Calculated properties

According to the Boltzmann equation for a metal (r²SCAN, scaled by Ziman's formula, with PBEsol's spin-orbit correction), Ti3WC4 [R-3m] has a phonon-limited resistivity at 77 K from the Ziman formula (r2SCAN, including any spin-orbit correction) of 5.13 μΩ·cm.
At the at 0 K, r²SCAN level, Li2PbMgO4 [I-4m2] shows a largest linear electro-optic coefficient at constant strain of 1.91 pm/V, a maximum ratio of clamped n³r to the dielectric constant in the field direction of 0.83 pm/V and a n³r^S in the optimum orientation of 17.9 pm/V.
According to hybrid DFT (HSE06), K3I2Br [P-3m1] has a calculated Eg^dir of 4.86 eV.
At the DFT (r2SCAN) level, Sr3Ni2O6 [I4/mmm] shows an incompressibility of 124 GPa.
According to r²SCAN+rVV10, Cu2BeSiTe4 [I-4] (temperature: 300, grain: 20) has a r2SCAN BTE lattice thermal conductivity along c at 300 K of 12.34 W/m-K.
At the r²SCAN+rVV10 level, TaNbB(001) [Cmcm] shows a WF of 3.74 eV.
At the ensemble Monte Carlo (on r²SCAN's valleys corrected by HSE06, with an input set by hand) level, Cu2SiSe3 [Cc] (bands: hse06, direction: fastest, kelvin: 300, field: 20, length: 50, height: 0.75) (remark: with an input chosen by hand, with imaginary phonons left out) shows a maximum electron drift velocity of 1.70 10⁷ cm/s, a field required for 90% of maximum electron velocity of 9.5 kV/cm, an electric field at peak electron drift velocity of 15 kV/cm, a relative decrease in electron velocity between the peak-velocity field and twice that field of 24 %, an electron vd (20 kV/cm) of 1.589 10⁷ cm/s and an ensemble-averaged electron energy at a field strength of 20 kV/cm of 0.289 eV.
At the r²SCAN+rVV10 level, AgInSnS4 [Imma] shows a shear modulus G of 23 GPa and a Young's modulus of elasticity of 64 GPa.